Computed values

crystal, space group, case, theory, remark, ΔE_f [eV]
RhNaSe2, "R-3m, no. 166", "point defect Rh_Na^×, 28-atom supercell, referenced to the pure elements", HSE06, doubtful: it includes the strain energy of another functional's geometry, 2.70
Zr3C2Sn, "P63/mmc, no. 194", "point defect V_Zr^× (6-fold site), 36-atom supercell, referenced to the pure elements", SG4, doubtful: it includes the strain energy of another functional's geometry, 7.85
Ni4La2MgSb3, "P-4m2, no. 115", "point defect V_Sb^× (4-fold site), 30-atom supercell, referenced to the pure elements", HSE06, doubtful: it includes the strain energy of another functional's geometry, 4.84
SnPb7S6Se2, "P-1, no. 2", "point defect V_Pb^× (next to 3 S and 3 Se), 32-atom supercell, referenced to the pure elements", HSE06, -, 1.23
Bi2Ba2S5, "C2/m, no. 12", "point defect V_S^× (site 2 of 3), 36-atom supercell, referenced to the pure elements", r2SCAN+SOC, doubtful: it includes the strain energy of another functional's geometry, 2.22
SnRh6Sb, "Fm-3m, no. 225", "point defect V_Sn^×, 32-atom supercell, referenced to the pure elements", vdW-DF2, doubtful: it includes the strain energy of another functional's geometry, 0.93
TaNb5C3, R3, "neutral Nb vacancy (site 3 of 3), 36-atom cell, from the pure elements", HSE06, doubtful: it includes the strain energy of another functional's geometry, 5.78
NaLiY2F8, Cmcm, "neutral F vacancy (next to 1 Li, 1 Na and 2 Y), 24-atom cell, from the pure elements", r2SCAN, -, 6.92
NbHf3S8, "P-3m1, no. 164", "point defect S_i^×, 36-atom supercell, referenced to the pure elements", r2SCAN+D3(BJ), -, 1.67
Cs2NaAsBr6, Fm-3m, "neutral Br vacancy, 30-atom cell, from the pure elements", PBEsol+D3(BJ), doubtful: it includes the strain energy of another functional's geometry, 3.06
AlInYN3, "P21, no. 4", "point defect Al_Y^×, 36-atom supercell, referenced to the pure elements", r2SCAN-L, doubtful: it includes the strain energy of another functional's geometry, 1.21
CuRh2Sr3, "R-3c, no. 167", "point defect Rh_i^×, 24-atom supercell, referenced to the pure elements", r2SCAN, -, 0.90
ordered Hf0.75Ti0.25S0.5Se1.5, "C2/m, no. 12", "point defect Se_S^×, 36-atom supercell, referenced to the pure elements", rVV10, -, 0.60
La2Pt4AlGe3, P-4m2, "neutral Pt vacancy (site 1 of 3), 30-atom cell, from the pure elements", r2SCAN, -, 1.32
Ni5PtGeSi5, "Pm, no. 6", "point defect Pt_Ni^× (next to 1 Ge and 5 Si), 24-atom supercell, referenced to the pure elements", MACE-MPA-0 (machine-learned potential), -, -0.12
Ga2Rh3Ca, "P6/mmm, no. 191", "point defect V_Ga^×, 36-atom supercell, referenced to the pure elements", r2SCAN+D3(BJ)-ATM, -, 3.12
In2BaO4, "Fd-3m, no. 227", "point defect O_i^×, 28-atom supercell, referenced to the pure elements", r2SCAN, -, 0.45
InMgCa, "I4/mmm, no. 139", "point defect H_i^×, 30-atom supercell, referenced to the pure elements", r2SCAN+rVV10, -, -0.29
AlNiScO4, "Imma, no. 74", "point defect V_Al^×, 28-atom supercell, referenced to the pure elements", r2SCAN+rVV10, not the ground state, 10.29
TiWC2, "Pmm2, no. 25", "point defect V_C^× (next to 4 Ti and 2 W), 32-atom supercell, referenced to the pure elements", r2SCAN+D3(BJ)-ATM+SOC, doubtful: it includes the strain energy of another functional's geometry, 0.58
Zn3Cu3Au2, "Pmmm, no. 47", "point defect C_i^×, 32-atom supercell, referenced to the pure elements", SevenNet-l3i5 (machine-learned potential), -, 2.89
Mo3Cr2N5, P-6m2, "neutral C interstitial, 40-atom cell, from the pure elements", r2SCAN+rVV10, -, 4.01
RhPd3Y2Ge4, "P-4m2, no. 115", "point defect V_Pd^× (4-fold site), 40-atom supercell, referenced to the pure elements", HSE06, doubtful: it includes the strain energy of another functional's geometry, 2.18
BiPd6La, "P4/mmm, no. 123", "point defect V_La^×, 32-atom supercell, referenced to the pure elements", optB88-vdW, doubtful: it includes the strain energy of another functional's geometry, 4.35